r²SCAN gives the hop of a host W atom into an adjacent W vacancy in tungsten (Im3̄m, cubic) (2.74 Å jump with fractional vector 0.5, 0.5, 0.5) (remark: not checked against measurements) an activation barrier for the jump of 1.99 eV.